Calculated properties

cesium rubidium gadolinium telluride (Cs4RbGdTe4) [I222] by DFT-PBE => density 3.69 g/cm3, decomposition energy (negative if stable) 34 meV/atom, E_coh 2.85 eV per atom
BaFeGe2O6 [I4/mmm] by DFT-r2SCAN => density 4.69 g/cm3, decomposition energy (negative if stable) 83 meV/atom, E_coh 5.17 eV per atom
lithium beryllium chromium oxide (LiBe2CrO4) [P3m1] by r2SCAN+U => density 3.62 g/cm3
NaLiMn2N2 [P4mm] by r2SCAN+rVV10 => density 4.00 g/cm3, decomposition energy (negative if stable) 183 meV/atom, E_coh 3.58 eV per atom
rubidium indium hydride (RbInH2) [Pnma] by DFT-r2SCAN => density 3.53 g/cm3, decomposition energy (negative if stable) -37 meV/atom, E_coh 2.19 eV per atom
magnesium zinc silicide (Mg2Zn3Si) [P6_3/mmc] by DFT-r2SCAN => density 4.64 g/cm3, decomposition energy (negative if stable) 123 meV/atom, E_coh 2.11 eV per atom, density of states at the Fermi level 0.30 per eV per atom
copper iron chromium sulfide (CuFe2Cr3S8) [R3m] by DFT-r2SCAN => density 4.01 g/cm3, decomposition energy (negative if stable) 17 meV/atom, E_coh 4.20 eV per atom
Ti2InB2 [P-6m2] by DFT-PBE => density 5.91 g/cm3, decomposition energy (negative if stable) -35 meV/atom, E_coh 5.81 eV per atom, density of states at the Fermi level 0.29 per eV per atom